First-principles data

HSE06-D3(BJ)//r2SCAN+rVV10 with a CCSD(T) cluster correction predicts that the etch step (*O)SiF3 + ClF3(g) → *OClF2 + SiF4(g) (ClF3 breaking the last Si-O back bond; once the site has reacted with 2 HF) on amorphous SiO2 surface with 4.1 fluorine atoms per square nanometer (at the Si that starts bonded to F at 1.56, F at 1.57, F at 1.57 and O at 1.60 Å, whose 1.60 Å bond breaks, 1.45 nm² cell) (remark: not checked against measurements; one patch of a glass that a learned potential made; one site of one small amorphous model; the surface is metastable, as it has a lower form) has an adsorption energy E_ads before reaction (negative = exothermic) of -0.35 eV, a reaction energy ΔEr (free reactants → free products) of 0.43 eV and a ΔE (separated reactants → adsorbed products) of 0.06 eV.
rev-vdW-DF2//r2SCAN+rVV10 predicts that the reaction Si3H8(g) → Si2H5* + SiH3* (dissociative adsorption; Si2H5 goes to the Ge rest atom and SiH3 to the Ge adatom) at an adatom and the nearest rest atom (bare Ge and bare Ge) on clean Ge(111)-2×2 with adatoms (1.66 nm² cell) (remark: not checked against measurements) has an E_ads before reaction (negative = bound) of -0.46 eV and an overall reaction energy, from the separated reactants to the product of -1.10 eV.
rev-vdW-DF2//r2SCAN+rVV10 predicts that the reaction Ga(CH3)3(g) → Ga(CH3)2* + CH3* (dissociative adsorption; Ga(CH3)2 goes to the As atom and CH3 to the Ga atom) at two bonded surface atoms (bare Ga and bare As) on clean GaAs(110) surface under −1.5% in-plane strain (1.31 nm² cell) (remark: not checked against measurements) has an E_ads before reaction (negative = bound) of -0.74 eV and an overall reaction energy, from the separated reactants to the product of -1.11 eV.
rev-vdW-DF2//r2SCAN+rVV10 gives the reaction O-H* + ZrCp(NMe2)3 → O-Zr(C5H5)(NMe2)2* + HNMe2 (first ligand exchange) on Si(100)-(2×1) fully terminated by H–Si–Si–OH dimers, all oriented the same way along the row (1.18 nm² cell) (remark: not checked against measurements) an adsorption energy E_ads of the reactant (negative = exothermic) of -1.06 eV, a reaction energy after byproduct desorption, relative to the separated reactants of -1.47 eV, an overall reaction energy at the most favourable site found (isolated reactants → isolated products) of -1.72 eV, an energy of the adsorbed products relative to the separated reactants, prior to desorption of -1.69 eV and a ΔE for desorption of the volatile product of 0.23 eV.